DFT results

| crystal | case | method | remark | stable charge state q for all Fermi levels in the gap of the MoS2 monolayer [e] |
|---|---|---|---|---|
| S on O's site near the interface of amorphous SiO2 on monolayer MoS2 | 3.2 Å into the amorphous SiO2 from interface 2, at a site bonded to 2 Si | HISS | one site in one model; shallow levels aren't counted | 0.00 |